Calculated properties

We ran PET-MAD-S 1.6 (machine-learned potential) on Rb4GaNbF12 in P-3m1 and found that its bulk modulus B_0 is 20 GPa. When Zr₅HfCN₅ in P3m1 is calculated with PET-OMAD-S (machine-learned potential), the bulk modulus B_0 is 236 GPa. We ran PET-OMat-S (machine-learned potential) on Mg₂CdZn₅S₈ (magnesium cadmium zinc sulfide) in R3m and found that its bulk modulus B_0 is 62 GPa. We ran PET-MAD-S 1.6 (machine-learned potential) on HgZn5SeTe5 in P3m1 and found that its bulk modulus B_0 is 47 GPa.